DFT results

According to r²SCAN with a full core hole, the mean spectrum of 8 random O atoms in glassy InGaZnO₄ (quenched sample no. 2, free of defects, convolved with a 1 eV broadening function, energies calibrated on the observed peak of ZnO) (remark: not checked against measurements; a learned potential made the glass) has a peak cross-section of the O K-edge absorption (1st of 2 peaks) of 0.91 Mb and a peak cross-section of the O K-edge absorption (2nd of 2 peaks) of 0.84 Mb.